Simulation summary

Within PW91, MnCoO2 (space group #141) is found to have a density of states N(E) averaged over approximately EF ± 0.2 eV of 1.067 states/eV per atom, a spin polarization near EF of -40.95 % and a maximum local spin moment of 3.900 Bohr magnetons.